With r2SCAN+rVV10, we obtain for monoclinic Zn3NiTe5 (space group Pm) a volume of 26.5 Å³/atom.
Calculations on tetragonal CoThCl6 (space group P42/mcm) with r2SCAN+U+rVV10 yield a mass per unit volume of 3.28 g/cm3 and an energy above the convex hull of competing phases of 156 meV atom⁻¹.
Calculations on monoclinic Nd2Tb4O8(O2) (space group C2/m) with r2SCAN yield a volume of 14.1 Å³/atom.
Calculations on orthorhombic BaCoN (space group Cmcm) with r2SCAN yield a shear modulus of elasticity of 26 GPa and an E-modulus of 68 GPa.
Calculations on tetragonal WFe3C (space group P4/mmm) with r2SCAN (remark: the magnetic order is undecided) yield a magnetic moment of 0.00 Bohr magnetons per atom.
With r2SCAN+U, we obtain for orthorhombic potassium monoferrite (space group Pbca) a magnetic moment of 0.00 Bohr magnetons per atom.
With r2SCAN, we obtain for K3BN2 (space group P63/mmc) (no spin) a mass per unit volume of 2.06 g/cm3 and a cohesive energy (E_coh) of 3.62 eV atom⁻¹.
With r2SCAN+U, we obtain for monoclinic FeScRuO5 (space group Cc) a calculated energy gap of 0.73 eV.
Calculations on rhombohedral Li2RuNbO6 (space group R-3) with r2SCAN yield a shear modulus of elasticity of 35 GPa and an E-modulus of 93 GPa.
With r2SCAN with spin-orbit coupling, self-consistent, we obtain for trigonal Hf2ZrTaFe8 (space group P3m1) a self-consistent r2SCAN magnetocrystalline anisotropy constant K of 0.29 MJ/m³ and a MAE per magnetic atom (r2SCAN, self-consistent) of 0.039 meV.
With r2SCAN, we obtain for triclinic Be2Ni5Mn4Al2Ge5O24 (space group P1) a shear modulus of elasticity of 70 GPa and an E-modulus of 185 GPa.
Calculations on monoclinic Sr2CuNiCoFeN4 (space group P2) with r2SCAN yield a mass per unit volume of 5.64 g/cm3, an energy above the convex hull of competing phases of 97 meV atom⁻¹, a cohesive energy (E_coh) of 4.42 eV atom⁻¹ and a density of states at the Fermi energy of 0.24 per eV per atom.
Calculations on the monoclinic ordered Be2GaGe1.5Si0.5N5 (11-1) surface (space group C2) with r2SCAN (remark: may be polar) yield a surface energy of 2.53 J m⁻².
Calculations on tetragonal MgNi2H3 (space group I4/mmm) with r2SCAN yield a volume of 7.7 Å³/atom.
Calculations on monoclinic Sr5CoP4 (space group P21) with r2SCAN yield a volume of 28.8 Å³/atom.
Calculations on orthorhombic TiRu2P3 (space group Pnma) with r2SCAN+rVV10 yield a magnetic moment of 0.00 Bohr magnetons per atom.
With AFQMC on the volume (with the RPA's size correction), we obtain for monoclinic Al2W3N6 (space group Cm) a V_0 (AFQMC) of 9.74 Å³/atom, a volume correction ΔV/V from AFQMC of -0.2 % and a B_AFQMC of 309 GPa.
With r2SCAN, we obtain for rhombohedral Ta4Sn (space group R-3m) an E_f of 0.02 eV atom⁻¹.
Calculations on orthorhombic Cu5CoSc6O13 (space group Amm2) with r2SCAN+U yield a mass per unit volume of 4.56 g/cm3 and an energy above the convex hull of competing phases of 39 meV atom⁻¹.
Calculations on orthorhombic Au6AlSi (space group Pmn21) with r2SCAN yield a volume of 17.7 Å³/atom.
Calculations on Cu2Mo2Te5 (space group P312) with r2SCAN+rVV10 yield a magnetic moment of 0.00 Bohr magnetons per atom.
With r2SCAN, we obtain for ScRh3Ge (space group P4/nmm) a mass per unit volume of 9.02 g/cm3, a cohesive energy (E_coh) of 5.41 eV atom⁻¹ and a density of states at the Fermi energy of 0.965 per eV per atom.
Calculations on Ga2NbO5 (space group P-1) with r2SCAN yield a magnetic moment of 0.00 Bohr magnetons per atom.
With r2SCAN, we obtain for tetragonal V3Cr2GaSn2 (space group I4/m) a magnetic moment of 0.23 Bohr magnetons per atom.
With r2SCAN, we obtain for orthorhombic SrCrCoPdP3 (space group Pnnm) an E_f of -0.62 eV atom⁻¹.
Calculations on Ruddlesden-Popper Sr3Fe2O6 (space group I4/mmm) with HSE06 yield a maximum local moment m_max of 3.77 Bohr magnetons, a saturation magnetization of 0.00 T and an energy gain of the FM state over the most stable alternative spin configuration of -185 meV per magnetic atom.
Calculations on orthorhombic AcRhS3 (space group Pnma) with r2SCAN+rVV10 yield a bulk modulus K of 99 GPa.
Calculations on monoclinic Mg3Si4(BF4)6F16 (space group C2) with r2SCAN yield a magnetic moment of 0.00 Bohr magnetons per atom.
Calculations on monoclinic Y5N4 (space group C2/m) with r2SCAN yield an E_f of -1.73 eV atom⁻¹.
With r2SCAN+rVV10, we obtain for YRhOsS5 (space group P63mc) an E_f of -0.81 eV atom⁻¹.
Calculations on tetragonal Ni17Ge4Se4 (space group P4mm) with r2SCAN+rVV10 yield an E_f of -0.28 eV atom⁻¹.
With r2SCAN, we obtain for orthorhombic Hf2Nb2Fe4Ge3Si4 (space group Cmm2) a bulk modulus K of 136 GPa.